Computed values

- PoCl (C2/m): r2SCAN+D3(BJ) ⟨dNN⟩ for Po 2.745 Å